DFT results

Sr-doped monoclinic Hf0.5Zr0.5O2 (P21/c) with Sr on 3.12% of cation sites and charge-compensating vacancies on 1.56% of O sites (clamped to the polar phase's (001) plane at +2% biaxial strain, in its own lowest orientation, one quasi-random Zr16Hf15SrO63 cell) was studied in r²SCAN+rVV10 (remark: not checked against measurements), where its ΔE vs. polar Pca21 film equals -54.9 meV per formula unit.

Within LDA, antipolar orthorhombic Pbca ZrO2 with an indium cation fraction of 6.25% and a compensating oxygen-vacancy concentration of 1.56% of O sites (clamped to the polar phase's (111) plane at +2% biaxial strain, in its own lowest orientation, one quasi-random Zr30In2O63 cell) (remark: not checked against measurements) is found to have a ΔE vs. polar Pca21 film of -2.9 meV per formula unit.

Within HSE06 on r²SCAN+rVV10 geometries, polar orthorhombic (Pca21) Hf0.5Zr0.5O2 with Y on 12.5% of the cation sites and compensating vacancies on 3.12% of the O sites (clamped to the polar phase's (001) plane at +2% biaxial strain, in its own lowest orientation, one quasi-random Hf14Zr14Y4O62 cell) (remark: not checked against measurements) is found to have a ΔE vs. polar Pca21 film of -14.3 meV per formula unit.

antipolar orthorhombic Pbca Hf0.5Zr0.5O2 with a barium cation fraction of 6.25% and a compensating oxygen-vacancy concentration of 3.12% of O sites (clamped to the polar phase's (001) plane at -2% biaxial strain, in its own lowest orientation, one quasi-random Hf15Zr15Ba2O62 cell) was studied in r2SCAN (remark: not checked against measurements), where its ΔE vs. polar Pca21 film equals -50.3 meV per formula unit.

Within HSE06 on r²SCAN+rVV10 geometries, Be-doped monoclinic HfO2 (P21/c) with Be on 3.12% of cation sites and charge-compensating vacancies on 1.56% of O sites (clamped to the polar phase's (111) plane at +2% biaxial strain, in its own lowest orientation, one quasi-random Hf31BeO63 cell) (remark: not checked against measurements) is found to have a ΔE vs. polar Pca21 film of -4.9 meV per formula unit.

Within HSE06 on r²SCAN+rVV10 geometries, Hf0.5Zr0.5O2, tetragonal, S.G. P42/nmc, N on 3.12% of anion sites, compensating O vacancies on 1.56% of O sites (clamped to the polar phase's (111) plane at +2% biaxial strain, in its own lowest orientation, one quasi-random Hf16Zr16O61N2 cell) (remark: the same calculation in r2SCAN+rVV10 missed its lab check; the tetragonal cell is distorted, and is tetragonal only on average) is found to have a ΔE vs. polar Pca21 film of 11.9 meV per formula unit.

Ba-doped monoclinic HfO2 (P21/c) with Ba on 6.25% of cation sites and charge-compensating vacancies on 3.12% of O sites (clamped to the polar phase's (111) plane at +2% biaxial strain, in its own lowest orientation, one quasi-random Hf30Ba2O62 cell) was studied in HSE06 on r²SCAN+rVV10 geometries (remark: not checked against measurements; the monoclinic phase is strongly distorted), where its ΔE vs. polar Pca21 film equals -0.9 meV per formula unit.

Sr-doped monoclinic HfO2 (P21/c) with Sr on 6.25% of cation sites and charge-compensating vacancies on 3.12% of O sites (clamped to the polar phase's (001) plane at +2% biaxial strain, in its own lowest orientation, one quasi-random Hf30Sr2O62 cell) was studied in r2SCAN (remark: not checked against measurements), where its ΔE vs. polar Pca21 film equals -52.5 meV per formula unit.

Within r2SCAN, the polar Pca2₁ phase of ZrO2 with 6.25 cat.% Ga and compensating vacancies on 1.56% of O sites (clamped to the polar phase's (111) plane at +1% biaxial strain, in its own lowest orientation, one quasi-random Zr30Ga2O63 cell) (remark: not checked against measurements) is found to have a ΔE vs. polar Pca21 film of 0.0 meV per formula unit.

polar orthorhombic (Pca21) Hf0.5Zr0.5O2 with Ba on 3.12% of the cation sites and compensating vacancies on 1.56% of the O sites (clamped to the polar phase's (001) plane at +1% biaxial strain, in its own lowest orientation, one quasi-random Zr16Hf15BaO63 cell) was studied in PBEsol (remark: not checked against measurements), where its ΔE vs. polar Pca21 film equals -5.2 meV per formula unit.

Hf0.5Zr0.5O2, tetragonal, S.G. P42/nmc, cation sites 6.25% La and 6.25% Ta (clamped to the polar phase's (001) plane at 0% biaxial strain, in its own lowest orientation, one quasi-random Hf14Zr14La2Ta2O64 cell) was studied in r²SCAN+rVV10 (remark: this method missed its lab check; the tetragonal cell is distorted, and is tetragonal only on average), where its ΔE vs. polar Pca21 film equals 29.4 meV per formula unit.

Within PBEsol, orthorhombic antipolar HfO2 (space group No. 61, Pbca) containing uncompensated oxygen vacancies on 3.12% of the O sublattice (clamped to the polar phase's (001) plane at -2% biaxial strain, in its own lowest orientation, Hf32O62 cell) (remark: not checked against measurements) is found to have a ΔE vs. polar Pca21 film of -43.1 meV per formula unit.

Within r2SCAN, ZrO2 with the antipolar Pbca structure (clamped to the polar phase's (011) plane at -2% biaxial strain, in its own lowest orientation) (remark: not checked against measurements) is found to have a ΔE vs. polar Pca21 film of -15.2 meV per formula unit.

antipolar orthorhombic Pbca HfO2 with a calcium cation fraction of 6.25% and a compensating oxygen-vacancy concentration of 3.12% of O sites (clamped to the polar phase's (001) plane at 0% biaxial strain, in its own lowest orientation, one quasi-random Hf30Ca2O62 cell) was studied in LDA (remark: not checked against measurements), where its ΔE vs. polar Pca21 film equals -17.6 meV per formula unit.

HfO2 in the orthorhombic Pbcn structure with 12.5% Ti substitution on the cation sublattice (clamped to the polar phase's (001) plane at 0% biaxial strain, in its own lowest orientation, one quasi-random Hf28Ti4O64 cell) was studied in PBEsol (remark: not checked against measurements), where its ΔE vs. polar Pca21 film equals 45.6 meV per formula unit.

Within r²SCAN+rVV10, P42/nmc tetragonal Hf0.5Zr0.5O2, Ca on 6.25% of cation sites, compensating O vacancies on 3.12% of O sites (clamped to the polar phase's (111) plane at 0% biaxial strain, in its own lowest orientation, one quasi-random Hf15Zr15Ca2O62 cell) (remark: this method missed its lab check; the tetragonal cell is distorted, and is tetragonal only on average) is found to have a ΔE vs. polar Pca21 film of -15.5 meV per formula unit.